DFT results

| Formula | Space group | Functional | Mean atomic volume [Å3/atom] |
|---|---|---|---|
| Co1 Ge4 Hf4 Ni3 | I-42m, #121 | DFT-r2SCAN | 15.2 |